Computed values

rev-vdW-DF2//r2SCAN+rVV10 gives the reaction [C5H7O2]* + WF6 → F* + [C5H7O2]WF5 at a full inhibitor layer of acetylacetone (enol) (bound by Hacac + NH2* → C5H7O2* + NH3; 3.4 per nm²) on amorphous Si3N4 with 4.3 NH2 and 4.3 NH per nm² (1.16 nm² cell) (remark: not checked against measurements; a higher saddle may lie on the way; an unconfirmed saddle; its edge-sharing tetrahedra may be unusually reactive; one patch of a glass that a learned potential made; the slab has a lower form) a ΔE‡ relative to the separated reactants of 2.83 eV. HSE06-D3(BJ)//r2SCAN+rVV10 predicts that the reaction O-H* + RuO4 → O-RuO3(OH)* at a full inhibitor layer of HCOOH (bound by HCOOH + OH* → CHO2* + H2O; 4.1 per nm²), less one molecule per cell, on a-SiO₂ with an OH site density of 4.1 sites/nm² (A = 1.45 nm² per cell) (remark: not checked against measurements; one patch of a glass that a learned potential made; the slab has a lower form) has a ΔE‡ relative to the separated reactants of 1.26 eV, a barrier height measured from the adsorbed state of 1.96 eV and a ΔE_TS = E_TS(with inhibitor) − E_TS(without inhibitor), best site on each surface of 0.45 eV. rev-vdW-DF2//r2SCAN+rVV10 predicts that the reaction WCl5 → WCl4* + Cl* at a full inhibitor layer of acetylacetone (enol) (bound by Hacac → C5H7O2* + ½ H2; 2.7 per nm²) on bare W(110) (1.48 nm² cell) (remark: not checked against measurements; the top may be a constrained point on the way into the layer) has a ΔE‡ relative to the separated reactants of 0.42 eV. rev-vdW-DF2//r2SCAN+rVV10 predicts that the reaction Ta(NMe2)5 → Ta(NMe2)4* + NMe2* (Ta(NMe2)5 = pentakis(dimethylamido)tantalum) at a full inhibitor layer of acetylacetone (enol) (bound by Hacac → C5H7O2* + ½ H2; 2.5 per nm²) on bare Ru(0001) (1.57 nm² cell) (remark: not checked against measurements; from a constrained structure, not a true saddle; the inhibitors move aside, over an unknown barrier) has a ΔE‡ relative to the separated reactants of 1.94 eV, a barrier height measured from the adsorbed state of 2.85 eV and a ΔE_TS = E_TS(with inhibitor) − E_TS(without inhibitor), best site on each surface of 3.54 eV.